1. Cd2Sn2SbAs3 (C2): r2SCAN+rVV10 energy width of the hyperbolic regime 0.00 eV, CIELAB chroma 4, CIE L* 67.2, CIE a* 3, CIE b* 1, integrated solar absorptance A_sol of an optically flat surface 61 %
2. Sm2Pt3Ga5 (Ibam): r2SCAN bulk modulus K 127 GPa
3. PbSnO4 (I-4): r2SCAN frequency of the most intense infrared-active mode 679 cm-1, maximum IR mode intensity 1496 km/mol per formula unit, total IR intensity per unit volume 29.00 km/mol per Å³, fraction of the total IR intensity in the strongest line 41 %, frequency of the highest optical mode at q = 0 neglecting LO–TO splitting 724 cm-1
4. Na5CuI4 (I4/mmm): r2SCAN+rVV10 magnetic moment 0.00 μB/atom